First-principles data

crystal  space group  case  functional  result
Ni3Ti-type Pd3Ti  -  Au substitutional on Pd (site 1 of 2), 8.33% Au doping  r2SCAN+SOC  density of states within about 0.4 eV of the Fermi level 0.622 states/eV per atom
Ba2CN2BrI  P1  -  GW (G₀W₀@r2SCAN)  theoretical band gap 5.57 eV